First-principles data

compound & space group & case & theory & result \\
\hline
sulvanite Cu3NbS4 & P-43m & Co substituting for Cu, 1 in 12 & DFT (PBEsol) & lattice parameter a 5.413 angstrom; avg. dopant–NN distance (4 neighbors) 2.249 angstrom; ΔV/V (per-atom volumes) -0.645 % \\
Al3BN4 & - & two-dimensional crystal & PBE+D3 & ionization potential (IP) 5.31 eV \\